1. CoCu (P3m1), P = 2 GPa: PBEsol lattice constant a 2.467 Å, unit-cell edge length c 8.154 Å, theoretical density 9.466 g/cm³, average distance from each atom to its closest neighbor 2.422 Å, shortest distance between copper and a neighbouring atom 2.467 Å